Au₃RuLa₄ (P4/mmm) was studied in r2SCAN, where its average spin moment per Ru atom including induced moments equals 0.33 Bohr magnetons.
Within r2SCAN, Pb2PaVO6 (P21/c) is found to have an average spin moment per V atom including induced moments of 2 Bohr magnetons.
SrEuCu2S2F2 (P4mm) was studied in r²SCAN+U, where its average spin moment per Eu atom including induced moments equals 6.99 Bohr magnetons.
MnSrF₄ (Cmcm) was studied in r²SCAN+U, where its average spin moment per Mn atom including induced moments equals 5 Bohr magnetons.
Within r²SCAN+U, TaMnRa₂O₆ (I4/mmm) is found to have an average spin moment per Mn atom including induced moments of 4 Bohr magnetons.
Within r²SCAN+U, Cr₂NiBaO₈ (R3̄) is found to have an average spin moment per Ni atom including induced moments of 2 Bohr magnetons.
Within r2SCAN, Fe₂WV (P4/mmm) is found to have an average spin moment per V atom including induced moments of 1.33 Bohr magnetons and an average spin moment per Fe atom including induced moments of 2.25 Bohr magnetons.
MnZn₂TeO₆ (C2/c) was studied in r²SCAN+U, where its average spin moment per Mn atom including induced moments equals 5 Bohr magnetons.
Within r2SCAN, Gd₂CaO₄ (Fd3̄m) is found to have an average spin moment per Gd atom including induced moments of 7 Bohr magnetons.
Fr2TcF6 (P-3m1) was studied in r2SCAN, where its average spin moment per Tc atom including induced moments equals 3 Bohr magnetons.
Within r²SCAN+U+rVV10, MnCuKCl₆ (C2) is found to have an average spin moment per Cu atom including induced moments of 1 Bohr magnetons and an average spin moment per Mn atom including induced moments of 4 Bohr magnetons.
Within r2SCAN, RhFeLaGe₂ (I4̄m2) is found to have an average spin moment per Fe atom including induced moments of 3.14 Bohr magnetons.